DFT results

* AuCaO2 (C2/m), at the lattice parameters of SrAuO2: DFT-PBEsol min. optical phonon freq. at Γ (imag. as negative) 50.61 cm-1, orientationally averaged electronic relative permittivity εr,∞ 6.958, n∞ (orientational average) 2.638
* ZnCu2Ba2O2Se2 (I4/mmm): DFT-PBEsol min. optical phonon freq. at Γ (imag. as negative) 28.07 cm-1
* AlAgGeSe4 (I-4): DFT (r2SCAN) min. optical phonon freq. at Γ (imag. as negative) 49.36 cm-1, orientationally averaged electronic relative permittivity εr,∞ 6.977, average κL at room temperature 2.140 W/mK, phonon thermal conductivity κph in the plane normal to c at room temperature 2.076 W/mK, c-axis lattice thermal conductivity at room temperature 2.268 W/mK, average lattice thermal conductivity of the isotopically pure crystal at room temperature 2.157 W/mK
* Si4C3Ge (Pmm2), biaxially strained by +1% in the (001) plane: PET-MAD-S 1.6 (machine-learned potential) min. optical phonon freq. at Γ (imag. as negative) 164.2 cm-1